Calculated properties

Calculations on Ba6PoO8 in Fm-3m with DFT (r2SCAN) yield an electron density-of-states effective mass of 1.7 m_0, a Nc at 300 K of 5.4e+19 cm⁻³, a gap to the next-higher conduction band of 0.00 eV, a hole mass of 2.1 m_0, a hole DOS mass mdh of 8.5 m_0 and a hole effective density of states (Nv) at 300 K of 6.2e+20 cm⁻³.

Calculations on CuPt2Sc in Pmmm with DFT (r2SCAN) yield a magnitude of e²qQ/h at the Cu site of 18.0 MHz and a highest Cu NQR frequency of 9.05 MHz.

With DFT (r2SCAN), we obtain for ZnCu3Y4 in Pmmm a CIELAB lightness L* of 70, a CIELAB a* of 1, a color parameter b* of 4 and a CIELAB chroma of 5.

Calculations on HfCuF6 in I4/mmm with r2SCAN+U yield a mean atoms-in-molecules (AIM) basin volume for Cu of 8.7 Å^3, a mean atoms-in-molecules (AIM) basin volume for Hf of 9.8 Å^3 and a mean atoms-in-molecules (AIM) basin volume for F of 16.1 Å^3.